HSE06+SOC gives InxGa1−xAs (x = 0.3125)/GaAs1−xSbx (x = 0.125), pseudomorphic on In0.375Al0.625As(001) a CBM of GaAs0.875Sb0.125 relative to In0.3125Ga0.6875As of 0.188 eV, a VBM of In0.3125Ga0.6875As relative to GaAs0.875Sb0.125 of -0.172 eV, a computed band gap E_g of In0.3125Ga0.6875As of 0.719 eV and a computed band gap E_g of GaAs0.875Sb0.125 of 0.734 eV. r2SCAN+rVV10 gives SiTe2(0001) [P-3m1] grown on ZnS(111)B [F-43m], fit 3 (remark: this method failed a lab check: work of separation) a work of separation per unit area of 0.490 J/m^2. r2SCAN+rVV10 gives P-3m1 MgI2(0001) on P63/mmc SrCuAs(11-20) a work of separation per unit area of 0.279 J/m^2, a shortest interfacial contact distance of 3.79 Å and a dipole-induced potential shift at the interface of -0.395 eV. r2SCAN+rVV10 gives I4/mcm Pt3Ge(101) on P-3m1 MgO2H2(0001) a shortest interfacial contact distance of 2.54 Å and a dipole-induced potential shift at the interface of 1.01 eV. r2SCAN+rVV10 gives InN(0001)A [P63mc] grown on Ca2GeO4(101) [Pnma] a work of separation per unit area of 2.28 J/m^2 and a shortest interfacial contact distance of 2.11 Å. r2SCAN+rVV10 with HSE06 band edges predicts that monolayer MoSe2 on ZrN(100) (remark: this method failed a lab check: a barrier's change between two contacts, against spectra) has an n-type SBH of 0.285 eV and a p-type SBH of 1.52 eV. r2SCAN+rVV10 with HSE06 band edges gives I41/a CaZnF4(001) on P2/c GdTaO4(001) (remark: 4f levels left out) a VBM of CaZnF4 relative to GdTaO4 of -2.23 eV and a CBM of CaZnF4 relative to GdTaO4 of -0.0108 eV. r2SCAN+rVV10 gives Hf2Si(211) [I4/mcm] grown on BeS(110) [F-43m] (remark: this method failed a lab check: work of separation) a work of separation per unit area of 1.52 J/m^2. HSE gives TiBaNaSbO6 (P4/nmm, no. 129) a computed bandgap energy of 4.01 eV. r2SCAN+rVV10 predicts that TiSb2(101) [I4/mcm] grown on ZrO2(110) [P21/c], fit 2 has a shortest interfacial contact distance of 1.96 Å and a dipole-induced potential shift at the interface of 1.63 eV. r2SCAN+rVV10 gives ZnO(11-20) [P63mc] grown on Rb2Se(110) [Fm-3m] a work of separation per unit area of 0.764 J/m^2, a shortest interfacial contact distance of 2.39 Å and a dipole-induced potential shift at the interface of 1.23 eV. r2SCAN+rVV10 with HSE06 band edges predicts that the V2C(111) [Pbcn]/CaO(100) [Fm-3m] interface (remark: this method failed a lab check: a barrier's change between two metals on one substrate) has an n-type SBH of 1.76 eV and a p-type SBH of 3.55 eV. r2SCAN+rVV10 with HSE06 band edges gives the Fe(100) [Im-3m]/GaAs(100) [F-43m] interface, fit 2 (remark: this method failed a lab check: a barrier's change between two metals on one substrate) an n-type SBH of 0.831 eV and a p-type SBH of 0.474 eV. Experimentally, Fe on GaAs has a Schottky barrier for electrons of 0.72 eV (single crystal, (100) face, n-type, I-V) and a Schottky barrier for holes of 0.6 eV (p-type, I-V). r²SCAN gives the (112) facet of AlScYLaO6 (P-1, no. 2) an ionisation energy of 6.17 eV. GGA-PBEsol gives W4V4Ti3ScB8C4 (Amm2, no. 38) an average volume per atom of 10.0 Å3/atom. r2SCAN+rVV10 predicts that Sb(0001) [R-3m] grown on MgI2(0001) [P-3m1], fit 2 (remark: this method failed a lab check: work of separation) has a work of separation per unit area of 0.185 J/m^2.